compound  method  remark  Gibbs adsorption energy within the harmonic approximation at 200 °C and 10 Pa [eV]  Gibbs adsorption energy within the harmonic approximation at 300 °C and 10 Pa [eV]  Gibbs adsorption energy within the harmonic approximation at 400 °C and 10 Pa [eV]
Al(N(CH3)2)2I adsorbed on Al-terminated θ-CuAl2(001)  optB88-vdW//rev-vdW-DF2  the same calculation in rev-vdW-DF2 missed its lab check on binding energies  -1.30  -0.97  -0.65
SiBr3I adsorbate on Mo3Si(110), Si-terminated  rev-vdW-DF2  this method missed its lab check on binding energies  0.42  0.68  0.94
HCl adsorbed on Si-terminated ZrSi2(021) (axes c < a < b)  r²SCAN+rVV10//rev-vdW-DF2  the same calculation in rev-vdW-DF2 missed its lab check on binding energies; some starts fell apart, so it may be short-lived  0.79  1.00  1.20
Al[CH3CH(CH2)CH3]2F adsorbate on the Al-terminated Al3Ta(110) slab  rev-vdW-DF2  this method missed its lab check on binding energies  -0.43  -0.12  0.19